Calculated properties

We ran WC on Y₃AgZn₂ in P4/mmm (remark: doubtful: it includes the strain energy of another functional's geometry) and found that its formation energy per atom is -0.33 eV per atom.

We ran rev-vdW-DF2 on SrCa₃Pt in Pm3̄m and found that its formation energy per atom is -0.43 eV per atom.

We ran r2SCAN on La₃Rh₂AgIn₃ in P6̄2m and found that its formation energy per atom is -0.71 eV per atom.

We ran vdW-DF3-opt2 on Nb₃Te₂ in I4/mmm (remark: doubtful: it includes the strain energy of another functional's geometry) and found that its formation energy per atom is -0.34 eV per atom.

When CaZnO₂ in Pmmn is calculated with MACE-MPA-0 (machine-learned potential), the formation energy per atom is -2.24 eV per atom.

When SrCuGa₂Al in I4̄m2 is calculated with PBEsol, the formation energy per atom is -0.37 eV per atom.

When LaZr2Ir2 in I4/mmm is calculated with PBEsol, the formation energy per atom is -0.72 eV per atom.

When Ba₂Sr₄Bi₃O₂ in I4/mmm is calculated with r2SCAN (remark: doubtful: it includes the strain energy of another functional's geometry), the formation energy per atom is -1.78 eV per atom.

We ran r²SCAN+D3(BJ) on Cs₂AgAuCl₆ in I4/mmm (remark: doubtful: it includes the strain energy of another functional's geometry) and found that its formation energy per atom is -1.33 eV per atom.

When NbSn₂PtTe₈ in P2/m is calculated with r²SCAN+D3(BJ), the formation energy per atom is -0.25 eV per atom.

We ran HSE06 on Au₆InSn₃ in Cmc2₁ (remark: doubtful: it includes the strain energy of another functional's geometry) and found that its formation energy per atom is -0.06 eV per atom.

When CaNbIr2Al in I-4m2 is calculated with SevenNet-0 (machine-learned potential), the formation energy per atom is -0.60 eV per atom.

We ran LDA on KZrSe₂F in P2₁/m (remark: doubtful: it includes the strain energy of another functional's geometry) and found that its formation energy per atom is -2.07 eV per atom.

When BaCu₂HfSe₄ in I222 is calculated with r²SCAN+SOC (remark: doubtful: it includes the strain energy of another functional's geometry), the formation energy per atom is -1.16 eV per atom.

When WIr₅Al₄ in P4/mmm is calculated with BEEF-vdW (remark: doubtful: it includes the strain energy of another functional's geometry), the formation energy per atom is -0.79 eV per atom.

We ran mBEEF on Zr₄Sn₄Fe₂CoNi in P4 (remark: doubtful: it includes the strain energy of another functional's geometry) and found that its formation energy per atom is -0.41 eV per atom.